formula	symmetry	case	theory	remark	lowest eigenvalue of the elastic dipole tensor in charge state +1, with the Fermi level at the VBM (positive for lattice expansion) [eV]	elastic dipole P_mid (intermediate eigenvalue, positive for outward expansion of the crystal), charge +1, EF = VBM [eV]	maximum principal elastic dipole, charge +1, EF − E_VBM = 0 (positive for expansion) [eV]
4H-SiC	P6₃mc, hexagonal	substitutional Mg impurity at the Si site paired with a substitutional P impurity at the C site, lowest-energy configuration for each charge state	r²SCAN	the spin is unsure; not checked against measurements	18.0	28.3	28.3